First-principles data

Task: estimate the r²SCAN result for ScHfCo4 in F-43m.
Answer: unit cell dimension a 6.783 angstrom

Q: What does r2SCAN+rVV10 give for a neutral Al vacancy (site 3 of 3) in Zr2NiAl8 in P4/mmm (44-atom cell)?
A: The density of electronic states g(E) within roughly 0.4 eV on either side of the Fermi level is 0.345 states/eV per atom.